Compound, Symmetry, System, Theory, Remark, Result
formation of GaF(OH)2(H2O) and Sn(OH)4 from HF and Sn(OH)3(OGa(OH)2(H2O)) in an aqueous medium, -, "1 molar in pure water, molecules treated as undissociated, explicit solvent omitted", DLPNO-CCSD(T)/CBS//B3LYP-D4 plus ωB97M-V/SMD solvation, checked against only a few measurements; the continuum hydrates HF too weakly, Gibbs free energy of reaction at 25 °C -38.8 kJ/mol
the first transition state in the aqueous cleavage of the Si-N bond of Si(OH)3-NHCH3 (a cluster model of SiCN) by H3PO4, -, "3 further explicit waters, etchant at 1 mol/L, associative path; at this point: Si-O forms", ωB97M-V/SMD//B3LYP-D4, -, Si-N WBO (bond to leaving group) 0.54; intrinsic atomic orbital (IAO) charge on the Si center 1.90 e; intrinsic atomic orbital (IAO) charge of the departing nitrogen -0.64 e; Wiberg bond index (WBI) for the incipient Si–O bond 0.07
clean TiN (100) facet, -, "tetraisopropoxohafnium adsorbed, at a gas pressure of 10 Pa, in a 1.78 nm² simulation cell", transition-state theory on r2SCAN+rVV10, not checked against measurements, "log10 of the fractional coverage of physisorbed or chemisorbed intact molecules in equilibrium with the gas at 250 °C, not counting reactions 0.0"
reaction MoH2Cp2* + H* → MoHCp2* + H2* on Si-terminated tetragonal MoSi2(112), -, -, RPBE//rev-vdW-DF2, -, activation energy relative to the separately adsorbed reactants 1.01 eV
amorphous In-Ga-Zn oxide (In:Ga:Zn = 1:3:6), -, "In atom (neighbours O at 2.08, 2.14, 2.14, 2.16 and 2.19 Å; nearest metal Zn at 3.17 Å; 5.1 Å from the defect) at an O vacancy (charge +1; the missing O was bonded to 1 In, 1 Ga and 2 Zn; nearest metals Ga at 1.9 Å, Zn at 2.0 Å, Zn at 2.3 Å, In at 2.8 Å and Ga at 3.5 Å)", HSE06 on r2SCAN geometries, a learned potential made the glass; this form is never the stable one in HSE06, local s spin magnetization inside the PAW sphere 0.003 electrons; p-projected spin density integrated over the atomic PAW sphere 0.002 electrons; d contribution to the atomic spin moment inside the PAW sphere 0.000 electrons
monoclinic (P21/c) HfO2 with Sb on 18.8% of the cation sites and compensating vacancies on 4.69% of the O sites, -, "stress-free, one quasi-random Hf26Sb6O61 cell", LDA, not checked against measurements, energy relative to the polar orthorhombic Pca2_1 phase -0.2 meV per formula unit
an isolated pair of neutral Tc and W atoms, -, "lowest electronic state found, relative to the separate atoms", scalar-relativistic CCSD(T), "not checked against measurements; lacks spin-orbit coupling, which matters here", energy relative to the separated atoms at R = 1.1 Å 129.1 eV; energy relative to the separated atoms at R = 1.2 Å 73.83 eV; energy relative to the separated atoms at R = 1.3 Å 41.32 eV; energy relative to the separated atoms at R = 1.4 Å 21.45 eV; energy relative to the separated atoms at R = 1.5 Å 9.475 eV; energy relative to the separated atoms at R = 1.6 Å 2.520 eV
SiI2(ads) on CoSi(100) with Co/Si termination, -, -, detailed balance with unit sticking on r2SCAN+rVV10//rev-vdW-DF2, "the same calculation in rev-vdW-DF2 missed its lab check on binding energies; some starts fell apart, so it may be short-lived; the slab's lower magnetic state isn't used", log10 k_des(200 °C) in s⁻¹ -24.5; log10 k_des(300 °C) in s⁻¹ -17.3; log10 k_des(400 °C) in s⁻¹ -12.2
CaSi2, R-3m, -, RPBE + defect scattering theory, not checked against measurements, "residual resistivity per at.% excess Ca in the dilute limit, with Si vacancies at the 6c Si site having another Si as nearest neighbor at 2.38 Å 249 uOhm cm; ρ0 per at.% excess Si (dilute limit, Ca vacancies) 51.3 uOhm cm"
α-SiO2(0001) (quartz) with 9.7 geminal Si–OH groups per nm², -, "N atom (in C11H25HfN3; bonded to 2 C and Hf) of reacted HfCp(NMe2)3 (turned into C11H25HfN3 (with H2 from the slab, on O)), adsorbed at an areal density of 0.70/nm²", r2SCAN ΔSCF on r2SCAN+rVV10 geometries, not checked against measurements; other products may be lower, N 1s binding energy shift vs. N bound to 2 C and Hf in HfCp(NMe2)3 vapor 0.97 eV; initial-state N 1s CLS (ref.: N bonded to 2 C and Hf in gas-phase HfCp(NMe2)3) 1.62 eV; final-state (relaxation) contribution to the N 1s binding-energy shift vs N bound to 2 C and one Hf in gaseous CpHf(NMe2)3 -0.65 eV
amorphous-phase HfF4, -, "reaction HfI3* + F* + SiI4(g) → HfI4* + SiFI3(g) at a top Hf atom (originally bonded to 6 F), periodic surface cell, 1.39 nm² in area", ωB97M-V//r2SCAN+rVV10, not checked against measurements; a state may be metastable; one site of one small amorphous model, ligand uptake energy (negative = exothermic) 0.53 eV
4H-SiC, -, "Cu_{C} center, at the 2a Wyckoff position with 4 Si nearest neighbours, average distance 1.89 Å", DD-RSH-CAM, a charge may not be stable; this method missed its lab check on levels, zero-phonon line for electron capture in charge state +2 1.82 eV; relaxation energy for electron capture in charge state +2 0.52 eV; average phonon energy ⟨ħω⟩ for electron trapping at a defect of charge +2 62 meV; lower bound on the Huang–Rhys factor S for electron capture in charge state +2 8.4; classical barrier for electron capture by multiphonon emission at a center of charge +2 0.80 eV; emission peak energy for radiative electron capture in charge state +2 1.29 eV
extra barium atom in CH2-bridged organosilicate glass (SiCOH) with a CH2 bridge fraction of 0.25, -, "charge q = +2, average of all cells", r²SCAN, not checked against measurements; the glass is a bond-switching model, overall barrier to travel 10 Å from the most stable position 1.59 eV
the reaction Hacac* → acac* + H* on Mo(111), -, "Hacac: acetylacetone (enol), acac: acetylacetonate", RPBE//rev-vdW-DF2, not checked against measurements, ΔE of reaction with adsorbates at infinite separation -1.07 eV
one Ne atom on free-standing monolayer h-BN with a divacancy, -, physisorbed configuration, r2SCAN+rVV10, -, total magnetic moment μ_tot (spin contribution) 0.00 μB
gas-phase DEA reaction Si(CF3)F2 + e⁻ → Si(CF3)F + F⁻, -, -, PBE0-D3(BJ)//ωB97X-D3(BJ), not checked against measurements, reaction threshold energy from thermochemistry at 0 K 1.83 eV
Si(CH3)3(N(C(CH3)(NCH3))(CH3)) on Cu(111), -, -, detailed balance with unit sticking on rev-vdW-DF2, this method missed its lab check on binding energies, log10 k_des(200 °C) in s⁻¹ 9.5; log10 k_des(300 °C) in s⁻¹ 11.2; log10 k_des(400 °C) in s⁻¹ 12.3
H-covered AlN(0001), -, "reaction AlCl3(g) + H* → AlCl2* + HCl(g) (exchange with a surface group; the molecule's Cl atom bonds to the surface group's H atom, and the rest of the molecule stays on the surface) at a surface Al atom, H on three top atoms in four, 1.00 nm² cell", transition-state theory on ωB97M-V//r2SCAN+rVV10, not checked against measurements; a higher saddle may lie on the way; a lower path may exist; the barrier may be largely the molecule's release from another site, "log10(rate/s⁻¹) per free site from the gas at 1 Torr, 1100 °C 1.1; log10(rate/s⁻¹) per free site from the gas at 1 Torr, 1350 °C 1.3; log10(rate/s⁻¹) per free site from the gas at 1 Torr, 1600 °C 1.5; log10[k(1100 °C)/s⁻¹], starting from the adsorbed state 2.3; log10[k(1350 °C)/s⁻¹], starting from the adsorbed state 4.1; log10[k(1600 °C)/s⁻¹], starting from the adsorbed state 5.4"
single Sb atom adsorbed on the bare Ta-terminated θ-TaN(0001) surface, -, -, transition-state theory on RPBE with rev-vdW-DF2's prefactor, the same calculation in r2SCAN+rVV10 missed its lab check on barriers, hopping rate per path in the easiest direction at 25 °C 31000 s⁻¹; hopping rate per path in the easiest direction at 100 °C 1.2e+06 s⁻¹; hopping rate per path in the easiest direction at 250 °C 7.4e+07 s⁻¹; hopping rate per path in the easiest direction at 400 °C 7.4e+08 s⁻¹
an isolated pair of neutral He and Br atoms, -, lowest electronic state found, scalar-relativistic r2SCAN, -, energy separation of the two lowest-lying electronic configurations found at an internuclear distance of 2 Å 0.75 eV; energy separation of the two lowest-lying electronic configurations found at an internuclear distance of 2.2 Å 0.41 eV; energy separation of the two lowest-lying electronic configurations found at an internuclear distance of 2.4 Å 0.22 eV; energy separation of the two lowest-lying electronic configurations found at an internuclear distance of 2.6 Å 0.12 eV; energy separation of the two lowest-lying electronic configurations found at an internuclear distance of 2.8 Å 0.06 eV
gas-phase reaction Al(GeH3)Cl2 → AlCl2 + GeH3, -, -, ωB97M(2)//PBE0-D3(BJ), not checked against measurements, bond strength as the dissociation enthalpy at T = 298 K 288.7 kJ/mol
"H-terminated Si(100)-(2×1), one H per surface dimer atom", -, "MoOF4 adsorbed, 1.18 nm² of surface per supercell", r2SCAN+rVV10, an electron probably moves on adsorption, dipole moment change per cell upon adsorption (positive end outward = positive) -0.26 e Å; zero-point energy correction to the adsorption energy 0.01 eV; harmonic adsorption entropy at 250 °C and 1 bar -158 J/(mol K)
fragmentation of surface-bound Al(Me-amd)Cl into AlCl and Me-amd adsorbates on the aluminum/rhodium-terminated (110) face of RhAl, -, "Me-amd: N,N'-dimethylacetamidinate", rev-vdW-DF2, this method missed its lab check, activation energy from the adsorbed reactant 0.33 eV
subsurface interstitial C under the Nb(110) surface, -, "1.6 C atoms/nm², most stable site up to 2.15 Å deep", rev-vdW-DF2, this method missed its lab check on pure metals, "absorption energy (μ_C = E(CH4) − 2 E(H2), gas-phase references, exothermic negative) 0.24 eV; E_rel with respect to C_ads -0.09 eV"
low-density a-InGaZnO4 model with ρ = 5.24 g·cm⁻³, -, "Ga atom (with a share of the trapped electrons; neighbours O at 1.86, 1.87 and 1.92 Å; nearest metal Ga at 2.44 Å; 1.45 Å from the defect) at an O vacancy (charge 0; the missing O was bonded to 2 Ga and 1 Zn; nearest metals Ga at 1.5 Å, Ga at 1.6 Å, Zn at 1.9 Å, Zn at 3.1 Å and Ga at 3.7 Å)", HSE06 ΔSCF on r2SCAN geometries, not checked against measurements; a learned potential made the glass, Ga 2p core-level binding energy shift relative to the Ga average in the defect-free film -0.18 eV
one Cr atom on free-standing monolayer 1T-SnS2 with one S vacancy in the upper face, -, at its deepest site, r2SCAN+rVV10, a lower state that displaces an atom of the sheet isn't counted, "out-of-plane position relative to the sheet centre plane -1.09 angstrom; Bader charge of Cr 1.02 e; Hirshfeld spin population of Cr, N↑ − N↓ 2.30 μB; net spin magnetization 2 μB; shortest Cr-S distance 2.29 angstrom; shortest Cr-Sn distance 2.60 angstrom"
(100) face of β-ZrF4, -, "reaction Zr(OiPr)2* + 2 F* → Zr vacancy + ZrF2(OiPr)2(g) at a top Zr atom (originally bonded to 6 F), periodic surface cell, 1.54 nm² in area", rev-vdW-DF2//r2SCAN+rVV10, not checked against measurements; a state may be metastable, desorption energy of the volatile etch product 3.28 eV
"NaCl-type Zn0.67Mg0.33O with Ge on 2.08% of cation sites, compensated by 2.08% cation-site vacancies", -, "relaxed lattice parameters and positions (zero stress), one Zn30Mg16GeO48 SQS, no configurational averaging", r2SCAN+rVV10, -, cell volume divided by the number of cation sites 18.95 Å³
sinoite (Si2N2O), -, "P_{Si}–H_{i} complex, charge -2, atom: N with 1 H at 1.08 Å and 2 Si at 1.68 to 1.69 Å, 1.1 Å from the defect", PBEsol ΔSCF on r2SCAN geometries, such values missed their lab check, binding-energy shift of the N 1s photoemission peak from its position in the defect-free material -1.88 eV
the reaction Rh(MeCp)* → Rh* + (MeCp)* on Rh(111), -, -, harmonic transition-state theory on RPBE//rev-vdW-DF2, DFT didn't follow the whole path, "lg(k_fwd/s⁻¹) at 200 °C -5.0; lg(k_fwd/s⁻¹) at 300 °C -2.1; lg(k_fwd/s⁻¹) at 400 °C 0.0; log10 of the reverse rate constant in s⁻¹ at 300 °C, per site at unit coverages 5.9"
decomposition of chemisorbed or physisorbed SiH2F to surface-bound SiHF and H on Si/Ti-terminated Ti5Si3(0001), -, -, rev-vdW-DF2, the program warned about an electronic state, "Si–H distance in the transition state, breaking bond 2.07 angstrom; rigid-slab imaginary frequency at the first-order saddle point, given as a positive number 604 cm^-1; net Bader charge on the adsorbate in the activated complex -1.19 e; zero-point energy correction to the forward activation energy -0.07 eV"
second transition state for Si-N bond cleavage in the silicon nitride cluster model Si(OH)F2-NHSiH3 by H3PO4 in water, -, "3 further explicit waters, etchant at 1 mol/L, associative path; at this point: H transfer", B3LYP-D4/C-PCM, -, Si-N bond distance (bond to the leaving group) 1.782 angstrom; unsigned wavenumber of the imaginary mode 528 cm^-1